Rb2BaZn2S4 (#12)
functional: GGA-PBEsol
θD^el: 213.0 K

Mn3Fe3Pt2Ni2 (#99), P = 6 GPa
functional: GAM
DOS near EF (about ±0.2 eV): 0.680 states/eV per atom
degree of spin polarisation around EF: -31.52 %
maximum site-projected spin moment: 3.743 μ_B

Co2Pd2Ni3 (Cm), +1.5% shear strain between [010] and [100]
functional: GGA-PBEsol
DOS near EF (about ±0.2 eV): 1.131 states/eV per atom
degree of spin polarisation around EF: -75.72 %
maximum site-projected spin moment: 1.888 μ_B
E_strained − E_unstrained: 1.138 meV atom⁻¹
stress in shear: 2.047 GPa

Nb6AlGaC2 (Amm2)
functional: r²SCAN
DOS near EF (about ±0.2 eV): 0.420 states/eV per atom

infinite-layer nickelate GdNiO2, P = 8 GPa
functional: PBEsol+U
magnetic moment per atom: 1.7 μB/atom

NaIn2Br3 (C2/m), C2 order with 50% unlike pairs
functional: HSE
energy difference ΔE with respect to the Immm ordered configuration: 0.462 meV atom⁻¹

AlScGe2O7 (#5)
functional: GGA-PBEsol
lowest ω_opt(Γ) (< 0 if imaginary): 37.84 1/cm

CaPdPO6 (#149), biaxially strained by -3.6% in the (0001) plane, cell otherwise fixed
functional: HSE
remark: doubtful: the average over energy may be far from the value at the Fermi level itself, and can even change the other way
DOS near EF (about ±0.2 eV): 0.433 states/eV per atom

Mn4Co2SiGe (#115)
functional: PET-OMat-S (machine-learned potential)
elastic stiffness constant C44: 134.2 GPa
isotropic Poisson ratio (VRH): 0.281
polycrystalline P-wave velocity: 6.485 km s⁻¹
transverse acoustic velocity vT in polycrystalline form: 3.577 km s⁻¹
θD^el: 526.1 K

CoPt2Pd2 (#139)
functional: EAM (force field)
elastic stiffness constant C44: 83.16 GPa
isotropic Poisson ratio (VRH): 0.381
polycrystalline P-wave velocity: 4.529 km s⁻¹
transverse acoustic velocity vT in polycrystalline form: 1.988 km s⁻¹
θD^el: 277.6 K

Ca2YFe3O8 (#123)
functional: HSE
magnetic moment per atom: 1.1 μB/atom

MoSeTe, sheet
functional: r²SCAN
lattice constant a: 3.439 Å
avg. NN distance rNN: 2.605 Å
z_max − z_min of the atomic positions: 3.450 Å

PtNi2CuTi4 (P4mm)
functional: MACE-MPA-0 (machine-learned potential)
lowest ω_opt(Γ) (< 0 if imaginary): 57.02 1/cm

ordered Mg0.4Zn0.6S (#119)
functional: r²SCAN
average volume per atom: 21 Å3/atom

Co2Mn (#140)
functional: PBEsol+DMFT
maximum long-time d-shell magnetic moment in the paramagnetic phase: 0.651 μ_B
largest instantaneous d-shell magnetic moment: 2.082 μ_B
quasiparticle mass renormalization: 2.046

C2H2N2O (Pnma), at 2 GPa
functional: HSE06+D3
computed minimum vertical band gap: 5.323 eV